Relaxed structures from a DFT study of the reaction N-H* + SiHMe3 → N-SiMe3* + H2 (first ligand exchange) on β-Si3N4(0001) with 6.0 NH2 and 6.0 NH per nm²

They can include metastable forms, forms that only their symmetry keeps from distorting, and reference structures, such as a clean host or a free molecule. Many lattices were held, and may come from another functional. Learned potentials proposed many of the starting structures, and made any amorphous part.

A slab (3 C, 53 H, 69 N and 46 Si atoms), relaxed in r2SCAN+rVV10 with the first 60 atoms held:
171
Lattice="13.1581 0 0 -6.5791 11.3953 0 0 0 27.5" pbc="T T F"
H 10.907 0.976 6
H 6.859 1.361 6
H 1.971 1.461 6
H 4.328 4.775 6
H 0.28 5.159 6
H 8.55 5.26 6
H -2.251 8.573 6
H 6.859 8.958 6
H 1.971 9.058 6
H 4.546 1.866 6.36
H -0.657 2.727 6.36
H 9.268 3.005 6.359
H -2.033 5.664 6.36
H 5.922 6.525 6.36
H 2.69 6.803 6.359
H 4.546 9.463 6.36
H -0.657 10.323 6.36
H -3.89 10.602 6.359
N 8.772 0 7.197
Si 10.487 0.212 7.197
Si 7.731 1.378 7.197
Si 1.52 2.207 7.197
N -0.203 2.392 7.197
N 4.609 2.426 7.197
N 8.752 2.779 7.197
N 2.193 3.798 7.197
Si 3.908 4.011 7.197
Si 1.152 5.177 7.197
Si 8.099 6.006 7.197
N -1.97 6.225 7.197
N 6.376 6.19 7.197
N 2.173 6.577 7.197
N -4.386 7.597 7.197
Si -2.672 7.809 7.197
Si 7.731 8.975 7.197
Si 1.52 9.804 7.197
N -0.203 9.989 7.197
N 4.609 10.023 7.197
N -4.406 10.375 7.197
N 4.386 0 8.649
N 10.985 1.02 8.649
N 1.97 1.372 8.649
N 6.782 1.406 8.649
Si 5.059 1.591 8.649
Si -1.152 2.42 8.649
Si 9.251 3.586 8.649
N -2.193 3.798 8.649
N 4.406 4.818 8.649
N 0.203 5.205 8.649
N 8.549 5.171 8.649
Si -1.52 5.39 8.649
Si 5.427 6.218 8.649
Si 2.672 7.384 8.649
N 4.386 7.597 8.649
N -2.173 8.617 8.649
N 1.97 8.969 8.649
N 6.782 9.003 8.649
Si 5.059 9.188 8.649
Si -1.152 10.017 8.649
Si -3.908 11.183 8.649
Si 10.492 0.2 10.103
Si 7.738 1.389 10.102
Si 1.504 2.207 10.102
N -0.22 2.389 10.095
N 4.617 2.414 10.093
N 8.761 2.79 10.092
N 2.192 3.798 10.132
Si 3.914 3.998 10.1
Si 1.159 5.189 10.101
Si 8.086 6.007 10.101
N -1.963 6.211 10.094
N 6.361 6.191 10.094
N 2.182 6.591 10.093
N -4.385 7.597 10.132
Si -2.664 7.798 10.102
Si 7.738 8.987 10.101
Si 1.505 9.801 10.108
N -0.219 9.989 10.093
N 4.618 10.009 10.096
N -4.399 10.389 10.093
N 2.193 11.392 10.137
N 4.384 0.002 11.639
N 10.989 0.998 11.559
N 1.948 1.373 11.555
N 6.795 1.423 11.554
Si 5.076 1.586 11.552
Si -1.165 2.405 11.557
Si 9.246 3.599 11.554
N 10.965 3.796 11.645
N 4.412 4.801 11.555
N 0.214 5.219 11.553
N 8.532 5.173 11.554
Si -1.506 5.383 11.554
Si 5.419 6.206 11.555
Si 2.669 7.401 11.552
N 4.388 7.598 11.649
N -2.163 8.599 11.556
N 1.942 8.97 11.569
N 6.796 9.019 11.556
Si 5.077 9.185 11.557
Si -1.163 10.009 11.554
Si -3.911 11.198 11.553
N -0.159 2.419 12.938
N 4.553 2.448 12.931
N 8.757 2.722 12.934
N -2.017 6.247 12.935
N 6.425 6.221 12.936
N 2.199 6.495 12.93
N -0.164 10.041 12.934
N 4.555 10.049 12.939
N -4.396 10.32 12.936
Si 10.47 0.229 13.025
Si 7.718 1.367 13.022
Si 1.534 2.202 13.019
Si 3.895 4.019 13.012
Si 1.142 5.148 13.013
Si 8.121 6.006 13.017
Si -2.675 7.822 13.018
Si 7.733 8.958 13.014
Si 1.526 9.811 13.041
N 8.767 0.002 13.203
N 2.192 3.791 13.18
N -4.38 7.595 13.179
H 4.131 1.813 13.611
H 9.515 2.677 13.615
H -0.497 3.099 13.621
H -2.439 5.614 13.617
H 2.988 6.387 13.573
H 6.094 6.911 13.612
H 4.159 9.408 13.625
H -3.635 10.271 13.615
H -0.509 10.722 13.613
H 1.84 7.896 14.163
N 10.915 1.137 14.424
N 6.697 1.323 14.407
N 2.097 1.37 14.424
N 4.337 4.93 14.417
N 0.138 5.093 14.417
N 8.679 5.172 14.423
N -2.225 8.721 14.424
N 1.976 8.883 14.411
N 6.729 8.886 14.416
H 6.026 2.072 14.513
H 5.32 5.143 14.53
H -0.529 5.844 14.53
H -1.242 8.929 14.543
H 6.063 9.635 14.55
H 1.792 0.414 14.55
H 11.893 1.346 14.569
H 8.369 4.218 14.555
H 10.455 0.862 15.281
H 7.144 1.087 15.281
H 2.022 1.9 15.283
H 3.933 4.582 15.277
H 0.642 4.921 15.278
H 8.619 5.705 15.28
H -2.642 8.39 15.285
H 7.217 8.675 15.277
Si 2.23 9.068 16.102
H 4.485 10.139 16.114
H 4.614 8.378 16.153
H 8.418 0.092 16.497
H 2.134 6.635 16.517
C 4.044 9.23 16.538
H 0.301 10.604 16.519
H 0.527 7.352 16.697
C 1.353 10.559 16.816
C 1.591 7.503 16.908
H 4.185 9.272 17.624
H 1.396 10.536 17.91
H 1.725 7.519 17.994
